gold tin phosphide (Au3Sn5P6) [I-43m, No. 217]
functional: hybrid DFT (HSE06)
calculated least direct gap: 0.88 eV

AgCuHgZnI6 [C2]
functional: r2SCAN+rVV10
calculated least direct gap: 1.34 eV